DFT results

regular Hf atom (as a self-trapping site) near the interface of amorphous HfO2 on amorphous In3GaZn2O8, at a depth of 2.4 Å in amorphous HfO$_{2}$ from interface 1, 6-fold coordinated by O by hybrid DFT (HSE06) (remark: one site in one model; the glass itself may hold the carrier; includes a wider rearrangement of the stack; involves a charge at which the stack's own anions bond to each other; not converged with the cell's size; this method missed its lab check) -> trap energy E$_{T}$ − E$_{V}$ for the +2/0 transition, with respect to the a-In$_{3}$GaZn$_{2}$O$_{8}$ valence band 0.46 eV, E$_{C}$ − E$_{t}$ (+2/0, a-In$_{3}$GaZn$_{2}$O$_{8}$) 1.80 eV, trap energy E$_{T}$ − E$_{V}$ for the +2/0 transition, with respect to the a-HfO$_{2}$ valence band 0.90 eV, E$_{C}$ − E$_{t}$ (+2/0, a-HfO$_{2}$) 4.65 eV
N on O's site with added H near the interface of amorphous Al2O3 on amorphous In3GaZn2O8, 0.1 Å into the amorphous In3GaZn2O8 from interface 1 by hybrid DFT (HSE06) (remark: one site in one model; one charge is only metastable; the glass itself may hold the carrier; includes a wider rearrangement of the stack; this method missed its lab check) -> trap energy E$_{T}$ − E$_{V}$ for the +2/+1 transition, with respect to the a-In$_{3}$GaZn$_{2}$O$_{8}$ valence band 2.65 eV